1. NbNiP (space group Pnma): HSE06 theoretical energy band gap 0.0 eV